At the B3LYP-D4/C-PCM level, the TS3 structure for aqueous NH2O⁻ cleavage of the Si-Si bond of the silicon cluster model SiH(OH)2-SiH3 (3 further explicit waters, etchant at 1 mol/L, associative path; at this point: H transfer) shows a silicon–silicon separation along the bond to the leaving group of 4.108 Å and a magnitude of the imaginary wavenumber of 889 cm^-1.

According to B3LYP-D4/C-PCM, the third intermediate in the aqueous cleavage of the Si-Si bond of SiF3-SiH(SiH3)2 (a cluster model of silicon) by F⁻ (3 further explicit waters, etchant at 1 mol/L, associative path; at this point: with the bond broken and a new group on the center) has a silicon–silicon separation along the bond to the leaving group of 5.240 Å, a new Si–O bond length of 1.705 Å and a ∠(new ligand–central atom–leaving group) of 40 deg.

At the B3LYP-D4/C-PCM level, the second intermediate in the aqueous cleavage of the Si-Si bond of Si(SiH3)(OH)2-SiH3 (a cluster model of silicon) by F⁻ (6 further explicit waters, etchant at 1 mol/L, associative path; at this point: with the bond broken and a new group on the center) shows a silicon–silicon separation along the bond to the leaving group of 4.187 Å, a new Si–F bond length of 1.644 Å and a ∠(new ligand–central atom–leaving group) of 86 deg.

At the B3LYP-D4/C-PCM level, the second transition state in the aqueous oxidation of the Si-Si bond of Si(OH)3-Si(OH)3 (a cluster model of silicon) by HO2⁻ (3 further explicit waters, etchant at 1 mol/L, multistep oxidation; at this point: Si-O forms, Si-Si breaks, O-O breaks and 2 H transfers) shows a silicon–silicon separation along the bond to the leaving group of 2.441 Å, a magnitude of the imaginary wavenumber of 382 cm^-1, a length of the forming Si–O bond of 2.363 Å and an angle between the incoming and leaving groups at the reaction center of 43 deg.

According to B3LYP-D4/C-PCM, the first intermediate in the aqueous cleavage of the Si-Si bond of SiH2-Si on an edge of a ten-atom cage cut from silicon and capped with H, as on a (100) face (a cluster model of silicon) by OH⁻ with N(CH3)4⁺ (3 further explicit waters, etchant at 1 mol/L, its parts already together, associative path; at this point: adduct) has a silicon–silicon separation along the bond to the leaving group of 2.883 Å, a new Si–O bond length of 1.768 Å and a ∠(new ligand–central atom–leaving group) of 171 deg.

At the B3LYP-D4/C-PCM level, the first transition state in the aqueous oxidation of the Si-Si bond of Si(OH)2-Si on an edge of a ten-atom cage cut from silicon and capped with H, as on a (100) face (a cluster model of silicon) by H2O2 with NH3 (3 further explicit waters, etchant at 1 mol/L, its parts already together, multistep oxidation; at this point: Si-O forms) shows a silicon–silicon separation along the bond to the leaving group of 2.395 Å, a magnitude of the imaginary wavenumber of 146 cm^-1, a length of the forming Si–O bond of 2.340 Å and an angle between the incoming and leaving groups at the reaction center of 173 deg.

At the B3LYP-D4/C-PCM level, the first intermediate in the aqueous cleavage of the Si-Si bond of SiH(OH)-SiH2 in the ring SiH(OH)(SiH2)4 (a cluster model of amorphous silicon) by OH⁻ (3 further explicit waters, etchant at 1 mol/L, associative path; at this point: adduct) shows a silicon–silicon separation along the bond to the leaving group of 2.355 Å.

At the B3LYP-D4/C-PCM level, the TS3 structure for aqueous HF2⁻ cleavage of the Si-Si bond of the silicon cluster model SiH2(SiH3)-SiH3 (no further explicit waters, etchant at 1 mol/L, associative path; at this point: H transfer) shows a silicon–silicon separation along the bond to the leaving group of 3.534 Å and a magnitude of the imaginary wavenumber of 136 cm^-1.